[r2SCAN meta-GGA] LiBa2AlO4 [P21/m]: NN Al–O separation = 1.77 Å, NN Li–O separation = 1.83 Å, NN Ba–O separation = 2.70 Å
[r2SCAN+rVV10] CrTeSe [P3m1]: NN Cr–Se separation = 2.47 Å, NN Cr–Te separation = 2.74 Å
[r2SCAN meta-GGA] Pd6MnSb2 [#12]: NN Mn–Pd separation = 2.64 Å, NN Pd–Sb separation = 2.68 Å
[r2SCAN+rVV10] C12H16CdN2O10 [#2]: NN H–O separation = 0.97 Å, NN H–C separation = 1.08 Å, NN C–O separation = 1.25 Å, NN N–C separation = 1.33 Å, C–C nearest-neighbor distance = 1.39 Å, NN N–Cd separation = 2.29 Å
[r2SCAN meta-GGA] TaCuSn2 [P4/nmm]: NN Cu–Sn separation = 2.60 Å, Sn–Sn nearest-neighbor distance = 2.87 Å, NN Ta–Sn separation = 2.95 Å
[r2SCAN meta-GGA] Ti2Ge [Pnma]: NN Ti–Ge separation = 2.57 Å
[r2SCAN meta-GGA] Ru2TaTi [#123]: NN Ti–Ru separation = 2.67 Å, NN Ta–Ru separation = 2.72 Å
[r2SCAN meta-GGA] NbHfSb [#62]: NN Nb–Sb separation = 2.77 Å, NN Hf–Sb separation = 2.91 Å
[r2SCAN meta-GGA] InCoFeTa [#216]: NN Fe–In separation = 2.67 Å, NN Ta–Co separation = 2.67 Å, NN Ta–Fe separation = 2.67 Å
[r2SCAN meta-GGA] GdHSe [#187]: NN Gd–H separation = 2.24 Å, NN Gd–Se separation = 2.99 Å
[r2SCAN meta-GGA] GaPt7Ca2P3 [#119]: NN Pt–P separation = 2.28 Å, NN Pt–Ga separation = 2.80 Å, Pt–Pt nearest-neighbor distance = 2.80 Å, NN Ca–P separation = 3.02 Å
[r2SCAN meta-GGA] PbPdCa [#62]: NN Pd–Pb separation = 2.77 Å, NN Ca–Pd separation = 3.11 Å